Computed values

Task: estimate the r²SCAN+U result for monoclinic MnAlO5P (P21/c).
Answer: electron effective mass along a direction 6° from [001] 0.51 mₑ, electron effective mass me* along the b direction 0.53 mₑ and me* (6° from a*) 0.54 mₑ

Q: What does r2SCAN give for EuI2·2H2O (C2/c)?
A: The electron effective mass me* along the b direction is 0.30 mₑ, the electron effective mass along a direction 22° from [001] is 0.31 mₑ and the me* at 13° from [101] is 0.34 mₑ.